Formula & Case & Method & Remark & Result \\
\hline
zincblende zinc sulfide & $\mathrm{Na_{Zn}}$–$\mathrm{V_{S}}$ center, charge -1, atom: S with 3 Zn at 2.28 Å and 1 Na at 2.63 Å, 2.6 Å from the defect & DFT (r2SCAN) & - & ground-state Bader charge of S -1.01 e; Bader charge difference Δq of S (defective minus pristine crystal) -0.07 e \\
Si_Zr in a-Ni$_{50}$Zr$_{50}$ & avg. over sites & RPBE on r2SCAN geometries & not checked against measurements; a learned potential made the glass; only 1 site gave a value; sites were chosen for an easy hop of the host's atom & migration energy for exchange with a neighbouring Zr vacancy 0.40 eV \\
Ti(C$_{6}$H$_{6}$)$_{2}$ adsorbed on the Ti-precovered Si-terminated C54-TiSi$_{2}$(111) surface (17.6 Ti/nm²) & cell cross-section 1.82 nm^2 & RPBE//rev-vdW-DF2 & the same calculation in rev-vdW-DF2 missed its lab check on clean surfaces; it may split as it lands & adsorption energy ΔE$_{ads}$ (exothermic negative) -0.93 eV; coverage-induced change in adsorption energy from the clean surface (positive if weaker) -1.17 eV \\
non-crystalline In–Ga–Zn oxide with [In]:[Ga]:[Zn] = 1:3:2 & O atom (bonded to 2 Ga and 1 Zn; 1.67 Å from the defect) at interstitial H (charge +1; as a hydroxyl; nearest metals Ga at 2.4 Å, Ga at 2.5 Å, Ga at 2.5 Å, Zn at 2.6 Å and In at 3.1 Å) & DFT (r2SCAN) & such values missed their lab check; a learned potential made the glass & nuclear quadrupole coupling constant C_Q of ¹⁷O 3.47 MHz; EFG asymmetry parameter η 0.40 \\